Simulation summary

Task: estimate the rev-vdW-DF2 result for an ordered monolayer of the alcohol C10H5F17O (R-OH → RO* + H*, R = 1H,1H,2H,2H-perfluorodecyl, H* on a surface anion) on bare tetragonal SrTiO3(001), SrO-ended (grafting density 1.65 molecules/nm², 1 per simulation cell) (remark: this kind of calculation missed its lab check).
Answer: monolayer thickness (from the uncoated surface's top atom to the molecules', not counting H) 8.4 Å

Task: estimate the rev-vdW-DF2 result for an ordered monolayer of the alkyne C6H10 (R-C≡CH → RCC* + ½ H2, R = butyl) on clean Au(111) (grafting density 3.92 molecules/nm², 2 per simulation cell) (remark: this kind of calculation missed its lab check; without the herringbone reconstruction).
Answer: monolayer thickness (from the uncoated surface's top atom to the molecules', not counting H) 5.5 Å

Q: What does rev-vdW-DF2 give for an ordered monolayer of the alkyne C10H18 (Ge-H* + R-C≡CH → Ge-CH=CHR*, R = octyl) on (111) face of Ge with one Ge–H bond per top-layer atom (grafting density 3.61 molecules/nm², 1 per simulation cell) (remark: this kind of calculation missed its lab check)?
A: The monolayer thickness (from the uncoated surface's top atom to the molecules', not counting H) is 9.3 Å.

Task: estimate the rev-vdW-DF2 result for an ordered monolayer of the amine C8H19N (R-NH2 → RNH2*, R = octyl) on bare WC(0001), ending in W (grafting density 4.55 molecules/nm², 1 per simulation cell) (remark: this kind of calculation missed its lab check).
Answer: monolayer thickness (from the uncoated surface's top atom to the molecules', not counting H) 10.8 Å

Q: What does rev-vdW-DF2 give for an ordered monolayer of C6H6O (R-OH → RO* + H*, R = phenyl, H* on a surface anion) on bare rutile SnO2(110) (2.33 molecules per nm², 1 per cell) (remark: this kind of calculation missed its lab check; sensitive to the slab's thickness)?
A: The monolayer thickness (from the uncoated surface's top atom to the molecules', not counting H) is 2.6 Å.

Q: What does rev-vdW-DF2 give for an ordered monolayer of the amine C10H6F17N (R-NH2 → RNH2*, R = 1H,1H,2H,2H-perfluorodecyl) on unpassivated θ-TaN(0001), Ta-terminated (grafting density 3.36 molecules/nm², 1 per simulation cell) (remark: this kind of calculation missed its lab check)?
A: The monolayer thickness (from the uncoated surface's top atom to the molecules', not counting H) is 14.1 Å.

Q: What does rev-vdW-DF2 give for an ordered monolayer of the carboxylic acid C13H10O2 (R-COOH → RCOO* + H*, R = biphenyl-4-yl, H* on a surface anion) on uncoated wurtzite-phase ZnO (10-10) (grafting density 2.39 molecules/nm², 2 per simulation cell) (remark: this kind of calculation missed its lab check)?
A: The monolayer thickness (from the uncoated surface's top atom to the molecules', not counting H) is 6.7 Å.

Q: What does rev-vdW-DF2 give for an ordered monolayer of the carboxylic acid C12H25NO2 (R-COOH → RCOO* + H*, R = 11-aminoundecyl, H* on a surface anion) on uncoated rutile-phase TiO₂(110) (grafting density 5.23 molecules/nm², 2 per simulation cell) (remark: this kind of calculation missed its lab check; sensitive to the slab's thickness; not every molecule is bonded to the surface; protons moved, so the layer isn't quite the equation's product)?
A: The monolayer thickness (from the uncoated surface's top atom to the molecules', not counting H) is 15.6 Å.

Task: estimate the rev-vdW-DF2 result for an ordered monolayer of the thiol C10H5F17S (R-SH → RS* + H*, R = 1H,1H,2H,2H-perfluorodecyl, H* on a surface anion) on clean AlN(10-10) surface (grafting density 2.59 molecules/nm², 2 per simulation cell) (remark: this kind of calculation missed its lab check; a packing with broken molecules is lower, so the layer may not last).
Answer: monolayer thickness (from the uncoated surface's top atom to the molecules', not counting H) 11.0 Å

Task: estimate the rev-vdW-DF2 result for an ordered monolayer of the carboxylic acid C8H8O2 (R-COOH → RCOO* + ½ H2, R = benzyl) on clean Ta(110) (grafting density 4.35 molecules/nm², 2 per simulation cell) (remark: this kind of calculation missed its lab check; a carboxylate has bent over, and binds through its carbon too).
Answer: monolayer thickness (from the uncoated surface's top atom to the molecules', not counting H) 6.8 Å